Formula; Space group; Functional; Result
Pd4Sn3Ge; Pm; r2SCAN; "permittivity at 633 nm (ε1) -4.1; permittivity at 633 nm (ε2) 25"
La3Ge2S8Cl; C2/c; r2SCAN; volume 25 Å³/atom
TiTaMo4; Cmmm; r2SCAN; "permittivity at 633 nm (ε1) 0.19; permittivity at 633 nm (ε2) 27"
Zr3Rh2Ir; Cmmm; r2SCAN; "plasma frequency 6.09 eV; rms Fermi velocity 5.37 ×10⁵ m/s; resistivity times mean free path 7.48 ×10⁻¹⁶ Ω m²; lowest plasma frequency 5.36 eV; highest plasma frequency 6.80 eV; resistivity times mean free path along best axis 6.14 ×10⁻¹⁶ Ω m²"